DFT results

Within LAK on r2SCAN geometries, heavily tellurium-doped BP (F-43m, 1.3×10²¹ dopant atoms/cm³ on 3.12% of the phosphorus sites) (periodically repeated neutral dopants, lattice constants fixed at the undoped r2SCAN values, no SOC) (remark: not checked against measurements) is found to have a free-electron density normalized to the dopant density (n/N_dop) of 1.